First-principles data

| compound | symmetry | functional | remark | calculated electronic band gap [eV] |
|---|---|---|---|---|
| K2NpSbSe4 | P2/m | HSE | - | 1.6 |
| CrGeOS | Imm2 | HSE | - | 0.0 |
| Ag3Mg2USe6 | C2/m | HSE | - | 1.4 |
| HgPbSr | P6₃mc, hexagonal | HSE | - | 0.0 |
| C₁₄H₆CrO₆S | P1̄, triclinic | r²SCAN+rVV10 | - | 1.6 |
| CoIr | R3̄m, rhombohedral | r²SCAN | - | 0.0 |
| DyNaP₂S₆ | P1̄, triclinic | HSE | 4f levels left out | 3.6 |
| K2ReCl6 | P4/mnc | HSE | - | 2.8 |
| FI₆Li₄Mn | F4̄3m, cubic | HSE | - | 0.0 |
| Br₆K₅Li | C2/m, monoclinic | r²SCAN+rVV10 | - | 5.0 |
| F₅MoN₂ | Immm, orthorhombic | HSE | - | 2.0 |
| AmCs₂F₄O₂ | C2/m, monoclinic | r²SCAN | - | 1.8 |
| FeIrMnSi | F4̄3m, cubic | HSE | - | 0.0 |
| B₃Li₅Na₄O₉ | C2/c, monoclinic | HSE | - | 5.8 |
| Mg₂NiSi₂ | C2/m, monoclinic | r²SCAN | - | 0.0 |
| Ba2HoCu3O6 | P4/mmm | HSE | 4f levels left out | 2.4 |
| Cu₂FePt₈ | C2/m, monoclinic | HSE | - | 0.0 |
| C₁₃H₁₃N₃OS | P2₁, monoclinic | HSE | - | 2.9 |
| CuF₆InLi | P4₂nm, tetragonal | HSE | - | 4.5 |
| vanadium ditelluride | R3m, rhombohedral | HSE | - | 0.4 |
| C₆H₅NO₂S₃ | P2₁/c, monoclinic | HSE | - | 3.7 |
| AlSn₂Zr₆ | P6̄2m, hexagonal | r²SCAN | - | 0.0 |
| Br₆H₈N₂Se | Fm3̄m, cubic | HSE | - | 2.2 |
| Gd₂RuSi₂ | C2/m, monoclinic | HSE | - | 0.0 |